{"formula": "dried amorphous SiO2, with strained, exposed Si and 1.4 free OH per nm²", "case": "full inhibitor layer of aniline (bound by aniline → C6H6N* + H*, opening a bond of the surface), 1.45 nm² cell, 1.4 molecules per nm²", "xc": "r2SCAN+rVV10", "remark": "this method missed its lab check on layers' densities and losses; one more molecule would fit; one patch of a glass that a learned potential made; sensitive to the site; the slab has a lower form", "mean energy of reaction per molecule [eV]": -2.21}
{"formula": "Ru(0001) surface covered by disordered RuO2 with 3.8 OH/nm² (Ru native-oxide model)", "case": "full inhibitor layer of aniline (bound by aniline + OH* → C6H6N* + H2O), 1.57 nm² slab cell, inhibitor loading 3.8 molecules/nm²", "xc": "optB88-vdW//r2SCAN+rVV10", "remark": "r2SCAN+rVV10 missed its lab check on layers' densities and losses; its electronic state is in doubt; one patch of a glass that a learned potential made; sensitive to the site", "mean energy of reaction per molecule [eV]": -0.73}
{"formula": "clean Mo(110)", "case": "full inhibitor layer of imidazole (bound by imidazole → C3H3N2* + ½ H2), 1.54 nm² slab cell, inhibitor loading 5.9 molecules/nm²", "xc": "rev-vdW-DF2//r2SCAN+rVV10", "remark": "r2SCAN+rVV10 missed its lab check on layers' densities and losses", "mean energy of reaction per molecule [eV]": -1.69, "energy change on re-adsorption of the most loosely bound inhibitor molecule [eV]": -0.52}
{"formula": "amorphous HfO2 with 6.7×10¹⁴ OH/cm²", "case": "full inhibitor layer of trichloro(propyl)silane (bound by Si(nPr)Cl3 + H* → SiC3H7Cl2* + HCl), 1.19 nm² slab cell, inhibitor loading 2.5 molecules/nm²", "xc": "optB88-vdW//r2SCAN+rVV10", "remark": "r2SCAN+rVV10 missed its lab check on layers' densities and losses; one patch of a glass that a learned potential made", "mean energy of reaction per molecule [eV]": -0.90, "energy change on re-adsorption of the most loosely bound inhibitor molecule [eV]": -0.74}
{"formula": "bare TiN(100) surface", "case": "full inhibitor layer of butylamine (bound by BuNH2 → C4H10N* + ½ H2), 1.78 nm² slab cell, inhibitor loading 5.6 molecules/nm²", "xc": "RPBE//r2SCAN+rVV10", "remark": "r2SCAN+rVV10 missed its lab check on layers' densities and losses", "mean energy of reaction per molecule [eV]": 0.35, "energy change on re-adsorption of the most loosely bound inhibitor molecule [eV]": 0.91}
{"formula": "clean Ru(0001)", "case": "full inhibitor layer of ethanethiol (bound by EtSH → C2H5S* + ½ H2), 1.57 nm² slab cell, inhibitor loading 6.3 molecules/nm²", "xc": "r2SCAN+rVV10", "remark": "this method missed its lab check on layers' densities and losses", "mean energy of reaction per molecule [eV]": -2.17, "energy change on re-adsorption of the most loosely bound inhibitor molecule [eV]": -1.29}
{"formula": "clean Co(0001)", "case": "full inhibitor layer of 3-hexyne (bound by hexyne → C6H9* + ½ H2), 1.47 nm² slab cell, inhibitor loading 3.4 molecules/nm²", "xc": "RPBE//r2SCAN+rVV10", "remark": "r2SCAN+rVV10 missed its lab check on layers' densities and losses", "mean energy of reaction per molecule [eV]": 0.13, "energy change on re-adsorption of the most loosely bound inhibitor molecule [eV]": 1.40}
{"formula": "clean W(110)", "case": "full inhibitor layer of isopropanol (bound by iPrOH → C3H7O* + ½ H2), 1.48 nm² slab cell, inhibitor loading 4.0 molecules/nm²", "xc": "rev-vdW-DF2//r2SCAN+rVV10", "remark": "r2SCAN+rVV10 missed its lab check on layers' densities and losses", "mean energy of reaction per molecule [eV]": -1.56, "energy change on re-adsorption of the most loosely bound inhibitor molecule [eV]": -1.06}
{"formula": "amorphous MoO3 with 4.1 OH per nm² (a model of molybdenum's native oxide)", "case": "full inhibitor layer of butanethiol (bound by BuSH + OH* → C4H9S* + H2O), 1.46 nm² cell, 4.1 molecules per nm²", "xc": "r2SCAN+rVV10", "remark": "this method missed its lab check on layers' densities and losses; one patch of a glass that a learned potential made; the full layer is unfavourable at 200 °C and 100 Pa; this layer may not form", "mean energy of reaction per molecule [eV]": -0.10, "energy change on re-adsorption of the most loosely bound inhibitor molecule [eV]": 0.26}
{"formula": "Cu2O(100) with 5.6 bridging OH per nm² (a model of copper's native oxide)", "case": "full inhibitor layer of butanal (bound by butanal → C4H8O*), 1.43 nm² cell, 5.6 molecules per nm²", "xc": "optB88-vdW//r2SCAN+rVV10", "remark": "r2SCAN+rVV10 missed its lab check on layers' densities and losses; sensitive to the site; this layer may not form", "mean energy of reaction per molecule [eV]": -0.43, "energy change on re-adsorption of the most loosely bound inhibitor molecule [eV]": 0.15}
{"formula": "wurtzite CoO(0001) with 5.7 bridging OH per nm² (a model of cobalt's native oxide)", "case": "full inhibitor layer of pyridine (bound by pyridine → pyridine*), 1.40 nm² cell, 2.8 molecules per nm²", "xc": "optB88-vdW//r2SCAN+rVV10", "remark": "r2SCAN+rVV10 missed its lab check on layers' densities and losses; this layer may not form; this method nearly closes the oxide's gap", "mean energy of reaction per molecule [eV]": -1.30}
{"formula": "a-Si3N4 with 4.3 NH2/nm² and 4.3 NH/nm²", "case": "full inhibitor layer of butylamine (bound by BuNH2 → C4H11N*), 1.16 nm² slab cell, inhibitor loading 1.7 molecules/nm²", "xc": "optB88-vdW//r2SCAN+rVV10", "remark": "r2SCAN+rVV10 missed its lab check on layers' densities and losses; another form might fill its gaps; one patch of a glass that a learned potential made; sensitive to the site; the slab has a lower form", "mean energy of reaction per molecule [eV]": -0.93, "energy change on re-adsorption of the most loosely bound inhibitor molecule [eV]": -0.77}
{"formula": "Si(100)-(2×1):H with one H per dimer atom", "case": "full inhibitor layer of ethanol (bound by EtOH → C2H5O* + H*, opening a bond of the surface), 1.18 nm² slab cell, inhibitor loading 3.4 molecules/nm²", "xc": "ωB97M-V//r2SCAN+rVV10", "remark": "r2SCAN+rVV10 missed its lab check on layers' densities and losses; this layer may not form", "mean energy of reaction per molecule [eV]": -0.92, "energy change on re-adsorption of the most loosely bound inhibitor molecule [eV]": -0.74}
{"formula": "clean Cu(111)", "case": "full inhibitor layer of methanesulfonic acid (bound by MeSO3H → CH3SO3* + ½ H2), 1.48 nm² slab cell, inhibitor loading 5.4 molecules/nm²", "xc": "optB88-vdW//r2SCAN+rVV10", "remark": "r2SCAN+rVV10 missed its lab check on layers' densities and losses", "mean energy of reaction per molecule [eV]": -1.01, "energy change on re-adsorption of the most loosely bound inhibitor molecule [eV]": -0.90}
{"formula": "hydroxylated monoclinic ZrO2 (-111) surface with a bridging OH density of 4.5 nm⁻²", "case": "full inhibitor layer of 3-hexyne (bound by hexyne + H* → C6H11*), 1.33 nm² slab cell, inhibitor loading 3.0 molecules/nm²", "xc": "r2SCAN+rVV10", "remark": "this method missed its lab check on layers' densities and losses; sensitive to the site; this layer may not form", "mean energy of reaction per molecule [eV]": -1.95, "energy change on re-adsorption of the most loosely bound inhibitor molecule [eV]": -2.02}
{"formula": "ZnO(0001) (wurtzite, hydroxylated, bridging OH 5.6/nm²)", "case": "full inhibitor layer of aniline (bound by aniline + OH* → C6H6N* + H2O), 1.44 nm² slab cell, inhibitor loading 4.9 molecules/nm²", "xc": "r2SCAN+rVV10", "remark": "this method missed its lab check on layers' densities and losses; the full layer is unfavourable at 200 °C and 100 Pa", "mean energy of reaction per molecule [eV]": 0.07, "energy change on re-adsorption of the most loosely bound inhibitor molecule [eV]": 0.47}
{"formula": "amorphous Al2O3 with 7.2 OH per nm²", "case": "full inhibitor layer of acetic acid (bound by AcOH + OH* → C2H3O2* + H2O), 1.11 nm² cell, 5.4 molecules per nm²", "xc": "HSE06-D3(BJ)//r2SCAN+rVV10", "remark": "r2SCAN+rVV10 missed its lab check on layers' densities and losses; one patch of a glass that a learned potential made; the full layer is unfavourable at 200 °C and 100 Pa; the slab has a lower form", "mean energy of reaction per molecule [eV]": -0.33, "energy change on re-adsorption of the most loosely bound inhibitor molecule [eV]": 0.07}
{"formula": "amorphous Ta2O5 with 4.7×10¹⁴ OH/cm²", "case": "full inhibitor layer of butylphosphonic acid (bound by BuPO3H2 + OH* → PC4H10O3* + H2O), 1.27 nm² slab cell, inhibitor loading 4.7 molecules/nm²", "xc": "optB88-vdW//r2SCAN+rVV10", "remark": "r2SCAN+rVV10 missed its lab check on layers' densities and losses; one patch of a glass that a learned potential made; sensitive to the site; the slab has a lower form", "mean energy of reaction per molecule [eV]": -1.29, "energy change on re-adsorption of the most loosely bound inhibitor molecule [eV]": -1.14}
{"formula": "clean Pt(111)", "case": "full inhibitor layer of bis(dimethylamino)dimethylsilane (bound by SiMe2(NMe2)2 → SiC6H17N2* + ½ H2), 1.67 nm² slab cell, inhibitor loading 1.2 molecules/nm²", "xc": "r2SCAN+rVV10", "remark": "this method missed its lab check on layers' densities and losses; another form might fill its gaps", "mean energy of reaction per molecule [eV]": -1.84, "energy change on re-adsorption of the most loosely bound inhibitor molecule [eV]": -1.44}